Task: estimate the r2SCAN result for the point defect V_Zr⁰ (site 2 of 2) in Hf₂Zr₂N₃ (hafnium zirconium nitride) in R3m (28-atom cell).
Answer: density of states within about 0.4 eV of the Fermi level 0.416 states/eV per atom

Task: estimate the PBE result for the (11-20) surface plane of ordered MgS₀.₅Se₀.₅ in P3m1 (4.1 Å film).
Answer: calculated band gap 2.89 eV

Q: What does PBEsol give for the point defect Sb_Hf in HfMg₂O₆Si in R3 (1 in 4)?
A: The net spin moment of the cell is 1 μB and the largest spin moment on one atom is 0.243 μB.

Task: estimate the WC result for the (0001) surface plane of Fe₃Sn intermetallic in P6₃/mmc (6.4 Å film) (remark: doubtful: it includes the strain energy of another functional's geometry).
Answer: surface energy 1.81 J/m2

Q: What does RPBE give for the (110) surface plane of BN in F-43m (3.8 Å film) (remark: doubtful: it includes the strain energy of another functional's geometry)?
A: The surface energy is 2.72 J/m2.

Q: What does r²SCAN+rVV10 give for a 2D form of BiSbSeTe₂ in P2₁/m (2 layers)?
A: The electron affinity is 4.47 eV.

Task: estimate the PET-OMat-S (machine-learned potential) result for ordered TaAs₀.₅P₀.₅ in Imm2.
Answer: bulk modulus 190 GPa

Task: estimate the MACE-MPA-0 (machine-learned potential) result for ordered In₀.₅Ga₀.₅AlO₃ in Cm.
Answer: bulk modulus 150 GPa

Q: What does PBE give for the (001) surface of rock-salt TiN in Fm-3m (8.5 Å film)?
A: The density of states within about 0.2 eV of the Fermi level is 0.545 states/eV per atom.

Q: What does LDA give for the point defect V_Al⁰ (next to 1 As and 3 P) in ordered In₀.₄Al₀.₆P₀.₄As₀.₆ in Cm (30-atom cell)?
A: The calculated widest gap near the Fermi level is 0.913 eV and the calculated gap between filled and empty levels is 0.000 eV.

Q: What does HSE06@PBE give for the (010) surface plane of baddeleyite-type NOTa (10.1 Å film)?
A: The ionization energy is 4.02 eV.

Task: estimate the HSE06@PBE result for the point defect Hfᵢ⁰ in ordered Hf₀.₅Zr₀.₅O₂ in P-4m2 (24-atom cell).
Answer: calculated widest gap near the Fermi level 3.084 eV and calculated gap between filled and empty levels 1.691 eV